When a complex of Zr at the Y position and a missing O atom ($\mathrm{Zr_{Y}}$–$\mathrm{v_{O}}$) in cubic Y$_2$O$_3$ (Ia$\bar{3}$, no. 206) (charge +1, on the Y site with 6 O at 2.25 to 2.33 Å, atom: Y with 5 O at 2.23 to 2.29 Å, 2.3 Å from the defect) is calculated with PBEsol ΔSCF on r2SCAN geometries (remark: such values missed their lab check, which had only other elements), the ΔE$_B$(Y 3d) relative to the same site in the perfect lattice is 0.07 eV and the Y 3d binding energy minus its site-averaged value in the defect-free lattice is 0.15 eV.

We ran HSE06 ΔSCF on r2SCAN geometries on a complex of Y at the La position and a missing O atom ($\mathrm{Y_{La}}$–$\mathrm{v_{O}}$) in hexagonal La$_2$O$_3$ (charge +2, on the O site with 4 La at 2.37 to 2.45 Å, atom: Y with 6 O at 2.26 to 2.39 Å, part of the defect) (remark: such values missed their lab check, which had only other elements) and found that its Y 3d core-level binding energy shift relative to substitutional Y on the La site in charge state 0 is -0.11 eV.

We ran PBEsol ΔSCF on r2SCAN geometries on a complex of Sr at the Hf position and Y at the Zr position ($\mathrm{Sr_{Hf}}$–$\mathrm{Y_{Zr}}$) in ordered Hf$_{0.5}$Zr$_{0.5}$O$_2$ (Pc, no. 7) (polar orthorhombic phase, Hf and Zr in alternate (001) planes, charge -1, atom: Y with 8 O at 2.11 to 3.06 Å, part of the defect) (remark: such values missed their lab check, which had only other elements) and found that its Y 3d core-level binding energy shift relative to substitutional Y on the Hf site in charge state -1 is 0.11 eV.

When F on O's site next to Y on Ge's site in α-quartz GeO2 (P3121) (charge 0, atom: Y with 3 O at 2.07 to 2.08 Å and 1 F at 2.21 Å, part of the defect) is calculated with HSE06 ΔSCF on r2SCAN geometries (remark: such values missed their lab check, which had only other elements), the Y 3d core-level binding energy shift relative to substitutional Y on the Ge site in charge state -1 is 1.34 eV.